Simulation summary

An ordered monolayer of the phosphonic acid C6H6F9O3P (R-PO(OH)2 → RPO3H* + ½ H2, R = 1H,1H,2H,2H-perfluorohexyl) on bare Ag(111) (2.32 molecules per nm², 1 per cell) was studied in optB88-vdW on rev-vdW-DF2 geometries (remark: this kind of calculation missed its lab check; such changes were mostly too negative; noisy by about 0.05 eV), where its ΔWF upon coating equals 0.78 eV.
An ordered monolayer of the thiol C8H18S (R-SH → RS* + H*, R = octyl, H* on a surface anion) on bare tetragonal SrTiO3(001), SrO-ended (4.95 molecules per nm², 3 per cell) was studied in BEEF-vdW on rev-vdW-DF2 geometries (remark: this kind of calculation missed its lab check; such changes were mostly too negative; protons moved, so the layer isn't quite the equation's product), where its coating-induced work function change Δφ from the vacuum level shift under flat-band conditions equals 2.01 eV.
Within r2SCAN+rVV10 on rev-vdW-DF2 geometries, an ordered monolayer of the carboxylic acid C5H10O2 (R-COOH → RCOO* + H*, R = butyl, H* on a surface anion) on pristine GaN(10-10) (surface density 2.43 molecules per nm², 2 in each cell) (remark: this kind of calculation missed its lab check; such changes were mostly too negative) is found to have a coating-induced work function change Δφ from the vacuum level shift under flat-band conditions of -1.36 eV.
An ordered monolayer of the thiol C6HF5S (R-SH → RS* + H*, R = pentafluorophenyl, H* on a surface anion) on pristine AlN(10-10) (surface density 4.32 molecules per nm², 2 in each cell) was studied in r2SCAN+rVV10 on rev-vdW-DF2 geometries (remark: this kind of calculation missed its lab check; such changes were mostly too negative), where its coating-induced work function change Δφ from the vacuum level shift under flat-band conditions equals 1.01 eV.
An ordered monolayer of the sulfonic acid C18H38O3S (R-SO3H → RSO3* + H*, R = octadecyl, H* on a surface anion) on bare ZnO(10-10) in the wurtzite structure (surface density 3.98 molecules per nm², 2 in each cell) was studied in r2SCAN+rVV10 on rev-vdW-DF2 geometries (remark: this kind of calculation missed its lab check; such changes were mostly too negative), where its coating-induced work function change Δφ from the vacuum level shift under flat-band conditions equals -0.03 eV.
An ordered monolayer of the carboxylic acid C12H24O3 (R-COOH → RCOO* + H*, R = 11-hydroxyundecyl, H* on a surface anion) on bare rutile SnO2(110) (3.11 molecules per nm², 2 per cell) was studied in rev-vdW-DF2 (remark: this kind of calculation missed its lab check; sensitive to the slab's thickness; such changes were mostly too negative), where its coating-induced work function change Δφ from the vacuum level shift under flat-band conditions equals -2.51 eV.
Within BEEF-vdW on rev-vdW-DF2 geometries, an ordered monolayer of the carboxylic acid C13H23F3O2 (R-COOH → RCOO* + ½ H2, R = 12,12,12-trifluorododecyl) on bare Au(111) (3.92 molecules per nm², 2 per cell) (remark: this kind of calculation missed its lab check; such changes were mostly too negative; without the herringbone reconstruction) is found to have a ΔWF upon coating of 0.75 eV.
An ordered monolayer of the sulfonic acid C12H26O3S (R-SO3H → RSO3* + H*, R = dodecyl, H* on a surface anion) on pristine RuO<sub>2</sub>(110) (surface density 5.1 molecules per nm², 2 in each cell) was studied in BEEF-vdW on rev-vdW-DF2 geometries (remark: this kind of calculation missed its lab check; r2SCAN+rVV10's magnetism here may be an artefact; such changes were mostly too negative; not every molecule is bonded to the surface; protons moved, so the layer isn't quite the equation's product; without spin, though the layer may be magnetic), where its ΔWF upon coating equals -0.90 eV.